Crystal & System & Method & Remark & Result \\
\hline
the 180° domain wall on (010) in polar orthorhombic (Pca21) ZrO2 & with the tetragonal pattern reversed and the polar layers shifted by half a cell, strained across the polar axis by 0% along a and +3% along b & r2SCAN+rVV10 & not checked against measurements; the cell's two walls differ & wall energy 275.9 mJ/m²; barrier for the whole wall to move one step (with oxygen staying in its cation tetrahedron) 231.7 mJ/m²; field that removes the barrier for the whole wall to move at 0 K (with oxygen staying in its cation tetrahedron) 28 MV/cm \\
180° domain wall on (010) in polar orthorhombic (Pca21) HfO$_2$ & with the tetragonal pattern reversed and the polar layers in register, which is locally Pbca, strained across the polar axis by 0% along a and -3% along b & HSE06 on r2SCAN+rVV10 geometries & not checked against measurements & wall energy -54.3 mJ/m²; barrier for the whole wall to move one step (with oxygen crossing the cation plane) 222.7 mJ/m² \\
180° domain wall on (010) in polar orthorhombic (Pca21) Hf$_{0.5}$Zr$_{0.5}$O$_2$ & with the tetragonal pattern reversed and the polar layers shifted by half a cell, cations ordered in planes that alternate along c, at -1% biaxial strain across the polar axis & LDA on r2SCAN+rVV10 geometries & not checked against measurements & wall energy 262 mJ/m²; barrier for the whole wall to move one step (with oxygen staying in its cation tetrahedron) 447.3 mJ/m² \\
the 180° domain wall on (21-30) in wurtzite ZnO & an IDB* with a kink every 2½ cells, whose step moves those kinks, at -1% biaxial strain across the polar axis & LDA on r2SCAN+rVV10 geometries & not checked against measurements & wall energy 228.2 mJ/m²; barrier for the whole wall to move one step 111.2 mJ/m² \\